{"formula": "monoclinic ZrO2", "sg": "P21/c", "case": "C on O's site next to Ga on Zr's site, charge +2, spin 1/2, on the O site with 3 Zr at a mean 2.09 Å, about C1 symmetry, nucleus: Zr with 6 O at 2.02 to 2.28 Å and 1 C at 2.68 Å, 2.68 Å from the atom with the most spin", "xc": "r2SCAN on HSE06 geometries", "remark": "the isotropic part is numerically unsure by about 3 MHz; the isotropic part lacks core polarization; in a test radical the isotropic part was over 25% off the all-electron value", "isotropic ⁹¹Zr hyperfine coupling a [MHz]": -1.66}
{"formula": "HfZrO4", "sg": "Pc", "case": "Al on Hf's site next to C on O's site, polar orthorhombic phase, Hf and Zr in alternate (001) planes, charge 0, spin 1/2, on the O site with 2 Hf and 1 Zr at a mean 2.11 Å, about C1 symmetry, nucleus: Zr with 7 O at 2.09 to 2.26 Å, 3.15 Å from the atom with the most spin", "xc": "DD-PBE0 on HSE06 geometries", "remark": "the isotropic part is numerically unsure by about 3 MHz; the isotropic part lacks core polarization", "isotropic ⁹¹Zr hyperfine coupling a [MHz]": -13.4}